wurtzite GaN in P6₃mc, Ge_Ga–V_Ga pair, charge 0, spin 1, about C1 symmetry, nucleus: N with 3 Ga at 1.92 to 1.93 Å, 3.6 Å from the atom with the most spin | DD-PBE0 on HSE06 geometries | isotropic ¹⁴N hfcc 16.9 MHz | axial part b of the ¹⁴N hyperfine interaction (A∥ = a_iso + 2b) 18.4 MHz | ¹⁴N quadrupole coupling constant e²qQ/h 3.80 MHz | site spin magnetisation (Voronoi-cell integration) 0.800 electrons
beta-Si₃N₄ in P6₃/m, Ti_Si–V_N pair, charge 0, spin 1/2, on the N site with 3 Si at a mean 1.73 Å, about Cs symmetry, nucleus: N with 2 Si at 1.71 Å and 1 Ti at 2.00 Å, 2.0 Å from the atom with the most spin | PBEsol on HSE06 geometries | isotropic ¹⁴N hfcc -1.28 MHz | axial part b of the ¹⁴N hyperfine interaction (A∥ = a_iso + 2b) 2.78 MHz | ¹⁴N quadrupole coupling constant e²qQ/h -1.51 MHz | site spin magnetisation (Voronoi-cell integration) 0.060 electrons